DFT results

ScCoCu (Imma) / r²SCAN / plasma frequency 3.55 eV / rms Fermi velocity 3.81 ×10⁵ m/s / resistivity times mean free path 15.6 ×10⁻¹⁶ Ω m² / lowest plasma frequency 3.41 eV / highest plasma frequency 3.62 eV / resistivity times mean free path along best axis 15.1 ×10⁻¹⁶ Ω m²
AgS2 (P2/c) / r²SCAN / plasma frequency 1.17 eV / rms Fermi velocity 2.75 ×10⁵ m/s / resistivity times mean free path 106 ×10⁻¹⁶ Ω m² / lowest plasma frequency 0.73 eV / highest plasma frequency 1.42 eV / resistivity times mean free path along best axis 74.6 ×10⁻¹⁶ Ω m²
hexagonal Hf3CuAl3Ge2 (P-62m) / r²SCAN / nearest neighbours (Cu–Al) 2.50 Å / nearest neighbours (Al–Ge) 2.62 Å / nearest neighbours (Hf–Cu) 2.64 Å
monoclinic BaAs2O6 (C2/c) / r²SCAN / r2SCAN gap without the coupling 3.85 eV
CrW3O12 (P1) / r²SCAN shifted to the HSE06 gap / refractive index at 589 nm (at 15° from b) 2.40 / refractive index at 589 nm (at 22° from c) 2.57 / refractive index at 589 nm (at 15° from a) 2.61
monoclinic HgGa2Br8 (C2/m) / r²SCAN+rVV10 / field gradient Vzz (Ga) -3.96 ×10²¹ V/m² / field gradient's asymmetry (Ga) 0.81 / quadrupole coupling size (Ga) 16.4 MHz / highest NQR line (Ga) 9.05 MHz
monoclinic LaSnF5 (C2/c) / r²SCAN shifted to the HSE06 gap / onset of direct absorption at 1 per μm 5.20 eV / computed onset above band gap 0.07 eV / onset of direct absorption at 10 per μm 5.32 eV / direct absorption at 589 nm 0.00 per μm / efficiency of an ideal solar cell 0.5 μm thick by direct absorption 0.0 %
hexagonal YNiCu4 (P-6m2) / r²SCAN / shear modulus 54.5 GPa / Young's modulus 144 GPa / Poisson ratio 0.32 / density 7.83 g/cm³ / hydrostatic bulk modulus 132 GPa / universal anisotropy index 0.06
MoZnAl2 (I-4m2) / r²SCAN / bulk modulus 152 GPa
CsTl2AcBr6 (R3) / r²SCAN+rVV10 / electrons per atom (filled shells, Ac 5f) 0.4 / band centre from the valence band top (filled shells, Ac 5f) -1.40 eV / electrons per atom (filled shells, Br 4p) 5.4 / band centre from the valence band top (filled shells, Br 4p) -1.55 eV
tetragonal Zr2Rh4Pd2B (I4/mmm) / r²SCAN / states at the Fermi level per eV per atom of its element (Zr 4d) 0.12 / states at the Fermi level per eV per atom of its element (Rh 4d) 0.71 / states at the Fermi level per eV per atom of its element (Pd 4d) 0.44 / states at the Fermi level per eV per atom of its element (B 2p) 0.077
tetragonal Sb3O2S3 (I4/mmm) / r²SCAN+rVV10 / nearest neighbours (S–S) 2.05 Å / nearest neighbours (Sb–O) 2.27 Å / nearest neighbours (Sb–S) 2.41 Å